Simulation summary

At the r2SCAN meta-GGA level, Fe₁₆Ti₄Hf₃Sb (P4̄3m) shows a shear modulus of 89 GPa and a Young's modulus of 223 GPa.
At the r2SCAN meta-GGA level, BeCo₂ (I4/mmm) shows a shear modulus of 94 GPa and a Young's modulus of 243 GPa.
According to r2SCAN meta-GGA, MoCrAl4 (Pmmm) has a shear modulus of 68 GPa and a Young's modulus of 170 GPa.
At the r²SCAN+U+rVV10 level, (H3O)Fe2O(AsF5)(AsF6)3F2 (C2/m) shows a shear modulus of 8 GPa and a Young's modulus of 21 GPa.
At the r²SCAN+rVV10 level, GeSi (Pmma) shows a shear modulus of 63 GPa and a Young's modulus of 151 GPa.
At the r2SCAN meta-GGA level, NiCo₂Si (I4̄m2) shows a shear modulus of 88 GPa and a Young's modulus of 234 GPa.
At the DFT (PBEsol) level, Sn₂CuTi₅ (I4/mcm) shows a shear modulus of 49 GPa and a Young's modulus of 129 GPa.
At the r2SCAN meta-GGA level, MoMg₃N₄ (Fmm2) shows a shear modulus of 95 GPa and a Young's modulus of 228 GPa.